Simulation summary

Formula, Space group, Theory, Lattice parameter a [Å], Lattice parameter b [Å], Lattice constant c [Å], Density ρ [g/cm³], Mean NN distance [Å], Shortest Pd–X distance (X in the first shell) [Å]
PdNi2, Immm, PBE, 2.652, 3.569, 7.929, 9.906, 2.549, 2.587